First-principles data

DFT-r2SCAN predicts that BaPd2InGe (space group #129) has a states at the Fermi level of 0.62 per eV per atom.
DFT-r2SCAN gives GdMgPt (space group #189) a states at the Fermi level of 0.61 per eV per atom.
DFT-r2SCAN predicts that TaOs3Be8 (space group #156) has a states at the Fermi level of 0.22 per eV per atom.
DFT-r2SCAN predicts that La2TiRh3As4 (space group P-4m2) has a states at the Fermi level of 0.28 per eV per atom.